r²SCAN run on Zr6PdZn [I4/mmm] finished: interband ε2 at 0.5 eV = 103, interband ε2 at 0.75 eV = 58, interband ε2 at 1 eV = 58, interband ε2 at 1.25 eV = 43, interband ε2 at 1.5 eV = 36, interband ε2 at 2 eV = 23
r²SCAN run on PaAgSbN [P4/nmm] finished: interband ε2 at 3 eV = 10, interband ε2 at 5 eV = 8.6
r²SCAN run on Rh5Al6 [Immm] finished: interband ε2 at 0.5 eV = 69, interband ε2 at 0.75 eV = 29, interband ε2 at 1 eV = 18, interband ε2 at 1.25 eV = 19, interband ε2 at 1.5 eV = 21, interband ε2 at 2 eV = 20
r²SCAN run on Zr3Zn2In [P4/mmm] finished: interband ε2 at 3 eV = 15, interband ε2 at 5 eV = 9.1
r²SCAN run on Mg5Pd6Cu [Immm] finished: interband ε2 at 3 eV = 7.1, interband ε2 at 5 eV = 4.5
r²SCAN run on BaSrIn2 [Pmm2] finished: interband ε2 at 0.5 eV = 18, interband ε2 at 0.75 eV = 26, interband ε2 at 1 eV = 30, interband ε2 at 1.25 eV = 26, interband ε2 at 1.5 eV = 18, interband ε2 at 2 eV = 19
r2SCAN+rVV10 run on Y4GeAsTe2 [P2/m] finished: interband ε2 at 3 eV = 8.2, interband ε2 at 5 eV = 10
r²SCAN run on HfPd8In2 [C2/m] finished: interband ε2 at 0.5 eV = 91, interband ε2 at 0.75 eV = 58, interband ε2 at 1 eV = 35, interband ε2 at 1.25 eV = 27, interband ε2 at 1.5 eV = 22, interband ε2 at 2 eV = 20
r²SCAN run on Y4Ru3Zn [P4/mmm] finished: interband ε2 at 3 eV = 12, interband ε2 at 5 eV = 9.8
r2SCAN+rVV10 run on La8Si3Te4S [R-3m] finished: interband ε2 at 0.5 eV = 2.0, interband ε2 at 0.75 eV = 1.4, interband ε2 at 1 eV = 4.7, interband ε2 at 1.25 eV = 9.2, interband ε2 at 1.5 eV = 9.3, interband ε2 at 2 eV = 7.0
r2SCAN+rVV10 run on Hg4Te2SeS [I-42m] finished: interband ε2 at 0.5 eV = 4.7, interband ε2 at 0.75 eV = 4.5, interband ε2 at 1 eV = 4.4, interband ε2 at 1.25 eV = 4.5, interband ε2 at 1.5 eV = 5.1, interband ε2 at 2 eV = 8.5
r²SCAN run on Ti2NbAuN [P4/mmm] finished: interband ε2 at 0.5 eV = 50, interband ε2 at 0.75 eV = 46, interband ε2 at 1 eV = 39, interband ε2 at 1.25 eV = 29, interband ε2 at 1.5 eV = 27, interband ε2 at 2 eV = 27